GGA-PBEsol gives neutral Cu in an interstitial position in inverse perovskite Ba₃SiO (40-atom host supercell) (remark: doubtful) a net spin magnetic moment per cell of 0.115 μ_B and a largest on-site spin moment of 0.006 μ_B.